The substitutional-interstitial W-O pair (W on the Cu site) in Cu (Fm3̄m) (separated by 4.11 Å, 1 host atom adjacent to both, 6 Cu around O, 108-site supercell) was studied in DFT-r2SCAN, where its change in total relaxation volume on association of the two defects equals 0.1 Å3, its maximum displacement d_max of the host atoms equals 0.22 Å, its Bader charge on W equals 0.57 e, its shortest W-Cu interatomic distance equals 2.51 Å, its off-center displacement of W equals 0.05 Å and its Bader charge on O equals -1.15 e. A pair of hydrogen and oxygen interstitials in Al (Fm3̄m) (108-site cell, pair separation 2.22 Å, 2 common host neighbours, H with 4 and O with 4 Al neighbours) was studied in DFT-r2SCAN, where its change in total relaxation volume on association of the two defects equals -0.3 Å3, its maximum displacement d_max of the host atoms equals 0.16 Å, its Bader charge on H equals -1.09 e, its shortest H-Al interatomic distance equals 1.78 Å, its Bader charge on O equals -1.84 e and its shortest O-Al interatomic distance equals 1.87 Å.